Calculated properties

- AuSbSe [Pca21]: r2SCAN+D4 D_calc 8.33 g/cc, decomposition energy ΔEd (compound minus competing phases) 25 meV per atom